Simulation summary

| formula | space group | functional | energy of formation [eV/atom] |
|---|---|---|---|
| InZn₂Ti₅ | I4/mmm | r²SCAN | -0.21 |
| BaAl2Se4 | P4/nbm | r2SCAN+rVV10 | -1.52 |
| AlCsGeSe₃ | Cmcm | r2SCAN+rVV10 | -0.92 |
| InCs₄AsCl₁₂ | P4/mmm | r2SCAN+rVV10 | -1.69 |
| C₃H₄N₆O₂ | P2₁/c | r2SCAN+rVV10 | 0.08 |
| Y6MnAs2 | P-62m | r2SCAN+rVV10 | -0.78 |
| RaSrF4 | I41/amd | r²SCAN | -4.13 |
| Sc₆YLa | P-6m2 | r²SCAN | 0.05 |
| PaCsBr₄ | C2/m | r2SCAN+rVV10 | -1.81 |
| MgRu3B4 | Cmcm | r²SCAN | -0.34 |
| NbBiO₄ | C2 | r²SCAN | -2.20 |
| BaZnOTe | Cmcm | r2SCAN+rVV10 | -1.82 |
| Al₃AuRhNiZr₃ | P-6 | r²SCAN | -0.79 |
| Ga₈Pt₃Y₃ | C2/m | r²SCAN | -0.86 |
| Ga₂Sr₂Si | C2/m | r²SCAN | -0.53 |
| Sr3LaAs3 | P213 | r2SCAN+rVV10 | -1.51 |
| MnBiO₂Cl | P2₁/m | r2SCAN+U+rVV10 | -1.65 |
| PtDyF₇ | P2₁/c | r²SCAN | -2.87 |
| SnPmCsS₃ | P2₁/m | r2SCAN+rVV10 | -1.58 |
| Al₂Ga₃Ti₃ | Pmmm | r²SCAN | -0.47 |
| Ga₂Ir₃Ba | P6/mmm | r²SCAN | -0.49 |
| Ca₄ErO₁₀B₃ | Cm | r²SCAN | -3.25 |
| Zn₅PtRh₄ | P4/mmm | r²SCAN | -0.49 |
| Sn₂InFe₃ | P6/mmm | r²SCAN | 0.05 |
| FePd7Cu4 | P-3m1 | r²SCAN | -0.10 |
| Au₆LaCa₅ | Cmmm | r²SCAN | -0.83 |
| Li₂KI₃ | P-4m2 | r2SCAN+rVV10 | -1.46 |
| Ir₄Rh₅Cr₄ | I4/m | r²SCAN | -0.16 |
| InAg₂Ca | P6₃/mmc | r²SCAN | -0.33 |
| La2PdGa7 | P-4m2 | r²SCAN | -0.68 |
| Au₃Ca₇ | Pbca | r²SCAN | -0.59 |
| Ni₇Co₂Sc₃ | R-3m | r²SCAN | -0.34 |